At the r2SCAN+D4 level, Zr₂AsTe₂ [No. 166] shows a modulus of rigidity of 26 GPa and a Young modulus of 63 GPa.
When KI (Fm-3m) is measured, the shear modulus is 6.21 GPa and the Young's modulus is 15 GPa (polycrystal, 298 K). At the r2SCAN+rVV10 level, B2 KI shows a modulus of rigidity of 9 GPa and a Young modulus of 22 GPa.
According to r2SCAN, Sr₄YN₃ [No. 166] has a modulus of rigidity of 14 GPa and a Young modulus of 38 GPa.
According to r2SCAN, OsBeGe [No. 151] has a modulus of rigidity of 148 GPa and a Young modulus of 365 GPa.
At the r2SCAN level, K2Pd2Ge [Immm] shows a modulus of rigidity of 17 GPa and a Young modulus of 43 GPa.
At the r2SCAN level, Sr₂Bi₂O₅ [No. 11] shows a modulus of rigidity of 28 GPa and a Young modulus of 71 GPa.
At the r2SCAN+rVV10 level, SnGeTe2 [R3m] shows a modulus of rigidity of 25 GPa and a Young modulus of 60 GPa.
According to r2SCAN, Na₂BiSbSe₄ [No. 14] has a modulus of rigidity of 22 GPa and a Young modulus of 51 GPa.
At the r2SCAN level, ScCo [No. 221] shows a modulus of rigidity of 67 GPa and a Young modulus of 165 GPa.
At the r2SCAN+rVV10 level, Ti₆W₃Hg [No. 160] shows a modulus of rigidity of 55 GPa and a Young modulus of 150 GPa.
Experiment gives Cu3Al (bcc, Im-3m) a Young's modulus of 81.4 GPa (polycrystal, 873 K). According to r2SCAN, beta1-Cu3Al [Fm-3m] has a modulus of rigidity of 43 GPa and a Young modulus of 118 GPa.
According to PBEsol, ScNiZnSn [No. 216] has a modulus of rigidity of 33 GPa and a Young modulus of 89 GPa.